DFT results

DFT-PBE run on NbWSi4 (P21/m), (010) surface, 9.1 Å film finished: work function φ = 4.3 eV
DFT-r2SCAN run on YB4 (100) surface (P4/mbm), d_slab = 7.0 Å finished: work function φ = 3.7 eV [experiment: YB4 (phase not stated): work function = 3.45 eV (1890 K, effective work function, approximate, thermionic emission)]